Computed values

When an O-vacancy–N complex near the interface of non-crystalline Al₂O₃ on ZnO(11-20) (in the amorphous Al₂O₃, 0.5 Å away from interface 1) is calculated with TASK (remark: one site in one model; the same calculation in HSE06 missed its lab check), the Et − Ev (0/-1), ZnO is 1.18 eV.